First-principles data

formula  space group  method  remark  enthalpy of formation [eV/atom]
Rh₂Co₈Ni  C2/m, #12  r2SCAN+rVV10  doubtful: it includes the strain energy of another functional's geometry  0.0